Computed values

r2SCAN+rVV10 predicts that Si0.5Ge0.5(100) p(2×2) buckled-dimer surface with 1.6 H atoms nm⁻² adsorbed on the initially clean surface (in-plane supercell area: 1.23 nm2) (remark: one random arrangement of the alloy) has a mean QTAIM (Bader) atomic charge of added H bonded to 1 Si of -0.67 e and a ⟨d(H–Si)⟩ for added H bonded to 1 Si of 1.493 angstrom.
r2SCAN+rVV10 predicts that a rearranged form of bare β-Si3N4(0001), after replacing 1.3 N per nm² by 3 Br each (1.50 nm² cell) (remark: a rebuilt layer, which a real surface needn't reach) has a mean QTAIM (Bader) atomic charge of added Br bonded to 1 Si of -0.72 e and a ⟨d(Br–Si)⟩ for added Br bonded to 1 Si of 2.195 angstrom.